First-principles data

Calculations on the (110) surface of Fe4Ni (space group I4/m) (8.8 Å film) with PET-OMat-S (machine-learned potential) yield a surface energy of 2.55 J m-2. Calculations on an ultrathin sheet of NbS2 with DFT (PBE) yield an a-axis lattice constant of 3.342 Å and a thickness between the outermost atoms of 3.124 Å. Measurements on SiO2 (quartz, P3121) find a mean surface energy of 0.78 J/m² (powder). Calculations on a (0001) slab of quartz (SiO2) (space group P3121, no. 152) (slab thickness = 9.2 Å) with DFT (PBE) yield a surface energy of 2.17 J m-2. Calculations on Mg4Ag5Cd (110) (space group P4/mmm, no. 123) (slab thickness = 7.1 Å) with DFT (PBE) yield a surface energy of 0.75 J m-2.